First-principles data

crystal  case  functional  remark  ZPVE contribution to the reactant-complex energy (w.r.t. the infinitely separated molecule and glass) [eV]  ZPE-corrected minus uncorrected reaction energy (both measured from the free gas and the empty glass) [eV]
borophosphosilicate glass (Si28B6P4O75, B:P:Si = 3:2:14)  reaction P=O + H2 → P(H)-OH of one molecule with one P=O bond, at one 1.46 Å bond picked for a low transition state, with the attacked P bonded to O at 1.46, O at 1.56, O at 1.57 and O at 1.58 Å, and the double bond's O to 1 P  r2SCAN+rVV10  the glass is a bond-switching model  0.14  0.32